First-principles data

We ran r²SCAN on cubic GeNb7 (Pm-3, No. 200) and found that its formation enthalpy is -0.2 eV atom⁻¹. When rhombohedral Cd4S7Zn3 (R3m, No. 160) is calculated with GGA-PBEsol, the formation enthalpy is -0.7 eV atom⁻¹. We ran r²SCAN on tetragonal BCZr2 (P4mm, No. 99) and found that its formation enthalpy is -0.7 eV atom⁻¹. We ran HSE on VIr2Zn (P4/mmm) and found that its formation enthalpy is -0.5 eV atom⁻¹. We ran r²SCAN on tetragonal Ca2Ni3P4 (P-4m2, No. 115) and found that its formation enthalpy is -0.9 eV atom⁻¹. When LaCuS2 (P-421m) is calculated with MS1, the formation enthalpy is -1.4 eV atom⁻¹. We ran PET-OMAD-S (machine-learned potential) on Zr4PtZn (Cmmm) and found that its formation enthalpy is -0.5 eV atom⁻¹. We ran SOGGA on tetragonal Au2InSi3 (P-4m2, No. 115) and found that its formation enthalpy is 0.1 eV atom⁻¹. When Ga4PAs2Sb (I-4) is calculated with r²SCAN, the formation enthalpy is -0.4 eV atom⁻¹. When orthorhombic CMoN2Nb3 (Immm, No. 71) is calculated with MACE-MPA-0 (machine-learned potential), the formation enthalpy is -0.7 eV atom⁻¹. We ran GGA-PBEsol on orthorhombic PtSiTi (Pnma, No. 62) and found that its formation enthalpy is -1.1 eV atom⁻¹. We ran BLYP+D3(BJ) on In4AlSb5 (R3m) and found that its formation enthalpy is -0.1 eV atom⁻¹.